Calculated properties

rhombohedral BaTiO3 in R3m, Nb on Ba's site by HSE06 => emission FWHM at 300 K for hole capture in charge state +2 0.68 eV
reaction IrCl₃* → IrCl₂* + Cl* on Si-terminated IrSi(011) (axes b < a < c) precovered with 19.1 Ir per nm², in-plane cell area 1.57 nm² by harmonic transition-state theory on RPBE//rev-vdW-DF2 (remark: the surface itself rearranges; an adsorbed state may be short-lived; it may split as it lands; may be too fast, as any rise to the separated fragments isn't counted) => base-10 logarithm of the forward reaction rate constant in s⁻¹ at 200 °C 10.4, base-10 logarithm of the forward reaction rate constant in s⁻¹ at 300 °C 10.8, base-10 logarithm of the forward reaction rate constant in s⁻¹ at 400 °C 11.0
4H-SiC(0001) surface with each topmost Si atom terminated by one H atom, etch step (*C)3Si• + HCl(g) → (*C)3SiCl + H(g) (the dangling bond taking Cl from HCl), 0.98 nm² supercell by r2SCAN+rVV10 (remark: not checked against measurements; on the hexagonally stacked one of this polytype's two terraces) => adsorption energy E$_{ads}$ before reaction (negative = exothermic) -0.13 eV, reaction energy ΔE$_{r}$ (free reactants → free products) -0.27 eV, E(adsorbed products) − E(separated reactants) -0.30 eV, E$_{des}$ of the gaseous product 0.02 eV
otherwise Cl-covered Ge(001)-2×1, reaction SiCl4(g) → SiCl3* + Cl* (dissociative adsorption) at the two atoms of one dimer (bare Ge and bare Ge), 2.56 nm² cell by r2SCAN+rVV10 => d(Si–Ge) at the TS (bond formed) 2.96 Å, d(Cl–Ge) at the TS (bond formed) 2.39 Å, TS bond length of the Si–Cl bond that is cleaved 2.28 Å, lower bound on the imaginary mode frequency at the first-order saddle point 105 cm^-1
C2H4 adsorbed on bare θ-TaN(0001), ending in Ta, coverage 1.12 per nm², intact by vdW-DF2 (remark: the surface is metastable, as it has a lower form) => shortest bond from adsorbate C to surface Ta 2.34 Å
anatase titanium(IV) oxide in I4$_{1}$/amd, defect pair of a magnesium substitutional on titanium and hydrogen in an interstitial position ($\mathrm{Mg_{Ti}}$–$\mathrm{H_{i}}$), charge -1, C1 but nearly Cs symmetry, local vibrational mode: the 2nd highest of 2, a bend or wag of H across its bond to O by HSE06 at r2SCAN's lattice => harm. freq. 997 cm^-1
bare m-HfO$_{2}$(001) surface, surface Hf atom (bonded to 4 O, and to 5 C of the adsorbate; 0.7 Å below the adsorbate-free surface's top heavy atom) beside intact adsorbed Ru(EtCp)2, surface coverage 0.95 nm⁻² by PBEsol ΔSCF on r2SCAN+rVV10 geometries (remark: its lab check passed, but had no case like this; the surface is metastable, as it has a lower form; partly dissociated, with a bond stretched by over 18%; a bond of the surface opens; less sure for a transition metal in a compound) => XPS chemical shift of Hf 4f7/2 from the substrate component -0.21 eV
(101) surface of α-cristobalite SiO$_{2}$ with 4.9 Q³ silanols/nm², band of the O-H stretch of weakly hydrogen-bonded OH bonded to Si (2 modes per cell) at the reacting site before the step B-O-H* + HfCl4 → B-O-HfCl3* + HCl (earlier: BCl3 binds at O-H and loses Cl as HCl, then H2O replaces the grafted group's Cl with OH, releasing HCl (twice)), 1.6 nm² supercell by r2SCAN+rVV10 (remark: such values missed their lab check in r2SCAN+rVV10) => harmonic vibrational frequency (intensity-weighted average) 3749 cm^-1, harmonic wavenumber with deuterium substituted for hydrogen 2731 cm^-1
sublimation 1/2 Os2(C5H4Me)2(CO)4(s) → OsC8H7O2(g), molecular crystal, space group P21/c, Z = 2 in the primitive cell, hypothetical structure based on the Ru analogue by rev-vdW-DF2 (remark: this method missed its lab check on differences between like compounds) => ΔZPVE (solid → vapor) -4.5 kJ mol⁻¹
bare In$_{0.5}$Ga$_{0.5}$As (110) substrate, intact adsorbed RuO4, surface coverage 0.69 nm⁻² by r2SCAN on r2SCAN+rVV10 geometries (remark: the alloy is an ordered stand-in; a bond of the surface opens) => change in the vacuum energy level from the adsorbate-free to the adsorbate-covered surface 0.03 eV
reaction Ru(C2H5)Cp(CO)2* → RuCp(CO)2* + C2H5* on Ru(10-15) precovered with 8.9 CO per nm², 1.69 nm² surface supercell by harmonic transition-state theory on optB88-vdW//rev-vdW-DF2 (remark: the same calculation in rev-vdW-DF2 missed its lab check on clean surfaces' barriers; the barrier may be far too high, as the path may not begin at the reactant's lowest pose; any barrier to entering the layer is left out; may be too fast, as any rise to the separated fragments isn't counted) => decadic logarithm of the reactive sticking coefficient at 300 °C in the absence of blocking by the layer 0.0
wurtzite AlN in P63mc, interstitial Al, net spin 0 μB at charge +1 and 1 μB at charge 0 by r2SCAN (remark: from an extrapolated curve; such barriers missed their lab check, and real ones can be far lower) => activation barrier for capture of an electron at charge +1, Marcus model 0.07 eV